Computed values

low-density a-InGaZnO4 (ρ = 5.24 g/cm³), Ga atom (bonded to 4 O at 1.81 to 1.88 Å) (the highest in coupling of 4 such), no defects, quench #3
functional: r2SCAN with semicore states
remark: such values missed their lab check; a learned potential made the glass; the sign means little, as η is near 1
quadrupole coupling C_Q of ⁷¹Ga: 15.6 MHz